DFT results

| crystal | space group | functional | computed band gap [eV] |
|---|---|---|---|
| In8Ge3 | C2/m | DFT (PBEsol) | 0.00 |